Computed values

Zr4CSb2P in P-3m1; r²SCAN; unit cell dimension a 3.650 Å; unit-cell edge length c 13.62 Å; density 6.881 g/cm3; average nearest-neighbor distance ⟨d_NN⟩ 2.604 Å
ordered Cd0.625Hg0.375S in P3m1, -1% biaxial strain in the (0001) plane; HSE; strain perpendicular to the (0001) plane 0.887 %
In2Pd in R-3m; GGA-PBEsol; lowest zone-center optical phonon frequency (negative if imaginary) 66.35 cm⁻¹
AlB3P2Sb2 in Cmm2, at 6 GPa; PET-MAD-S 1.6 (machine-learned potential); cell volume per atom 16.0 A^3/atom
ordered ZnS0.75Te0.25 in Amm2; r²SCAN; cell volume per atom 21.7 A^3/atom
potassium tetrachloroplatinate in P4/mmm; PET-MAD-S 1.6 (machine-learned potential); formation energy from the elements -1.60 eV atom⁻¹; vs expt.: formation enthalpy = -254.7 kcal/mol, or -1.578 eV/atom (298 K)
In2SnAu in Pm, on the lattice of AuAgIn2; r²SCAN; average nearest-neighbor distance ⟨d_NN⟩ 2.783 Å; mean bond length between the Sn site and its 9 nearest neighbours 2.942 Å
ordered Zn2Sn0.5Ge0.5O4 in C2/m; DFT-LDA; formation energy from the elements -1.69 eV atom⁻¹
ordered Mg0.75Zn0.25O in P4/nmm; vdW-DF-cx; cell volume per atom 9.7 A^3/atom
ordered Mg0.5Cd0.5Te in P4/mmm; HSE; DOS within ~0.2 eV of E_F 0.247 states/eV per atom; average Fermi velocity 3.519 10⁵ m/s
PtCuCaSi2 in I-4m2, +2.4% biaxial strain in the (001) plane, other dimensions held; HSEsol (remark: without LO-TO splitting); highest phonon wavenumber at q = 0 (without LO–TO splitting) 364 cm⁻¹
ScYRb2Se2S2 in P2/m; HSE; density 3.969 g/cm3; average nearest-neighbor distance ⟨d_NN⟩ 2.860 Å; unit cell dimension a 6.999 Å; b lattice parameter 4.047 Å; unit-cell edge length c 8.146 Å; ∠(a, c) of the conventional cell 107.2 °